DFT results

InGaZnO4 (P2/m), vacancy of Ga, Ga and Zn ordered in rows, charge -2, spin 1/2, about Cs symmetry, nucleus: O with 2 Ga at 1.91 Å and 1 Zn at 1.99 Å, 2.59 Å from the atom with the most spin, mean of 2 alike
functional: PBEsol on HSE06 geometries
remark: this charge is never the stable one; a lower, rearranged state exists; the state is in doubt
isotropic ¹⁷O hyperfine coupling a: -2.73 MHz
axial ¹⁷O hyperfine coupling b (A∥ = a + 2b): -8.13 MHz
quadrupole coupling eQVzz/h of ¹⁷O: 4.46 MHz
net spin on the atom (in its Voronoi cell): 0.048 electrons